Simulation summary

Dy2O5V (space group P21/c) by r²SCAN+U -> volumetric mass density 7.05 g/cc, formation energy with respect to competing phases 40 meV atom⁻¹
Lu2Mo2O7 (space group I41/a) by r²SCAN+U -> volumetric mass density 8.18 g/cc, formation energy with respect to competing phases 5 meV atom⁻¹
C2CoLiO6 (space group R-3) by r2SCAN -> theoretical min. direct gap 2.26 eV
KCa(CO3)F (space group P-6m2) by r2SCAN -> magnetic moment 0.00 Bohr magnetons per atom